Simulation summary

According to r2SCAN + T-matrix and Boltzmann transport, Mo substituting for In in bixbyite indium oxide (C2 In site, +2 charge, spin-polarized with 1 unpaired electron(s), phonon–carrier scattering neglected, defect density 1e20 cm⁻³) (remark: this method missed its lab check on dopants that give free carriers; leaves out scattering by the defect's spin or reorientation) has an average phonon-defect scattering rate at 0.5 THz due to the mass difference only of 0.00042 ns⁻¹, an average phonon-defect scattering rate at 1 THz due to the mass difference only of 0.0067 ns⁻¹, an average phonon-defect scattering rate at 1.5 THz due to the mass difference only of 0.036 ns⁻¹, an average phonon-defect scattering rate at 2 THz due to the mass difference only of 0.12 ns⁻¹, an average phonon-defect scattering rate at 3 THz due to the mass difference only of 0.86 ns⁻¹ and an average phonon-defect scattering rate at 4 THz due to the mass difference only of 3.3 ns⁻¹.
According to HSE06 (partly with r2SCAN force constants) + T-matrix and Boltzmann transport, Ir on Zn's site in ZnInGaO4 (space group R3m) (ordered model, charge +3, no free-carrier scattering, 1e20 defects/cm³) (remark: the same calculation in r2SCAN missed its lab check on dopants that give free carriers; the real, disordered material conducts heat much less well) has an average phonon-defect scattering rate at 0.5 THz due to the mass difference only of 0.020 ns⁻¹, an average phonon-defect scattering rate at 1 THz due to the mass difference only of 0.43 ns⁻¹, an average phonon-defect scattering rate at 1.5 THz due to the mass difference only of 3.9 ns⁻¹, an average phonon-defect scattering rate at 2 THz due to the mass difference only of 40 ns⁻¹, an average phonon-defect scattering rate at 3 THz due to the mass difference only of 39 ns⁻¹ and an average phonon-defect scattering rate at 4 THz due to the mass difference only of 46 ns⁻¹.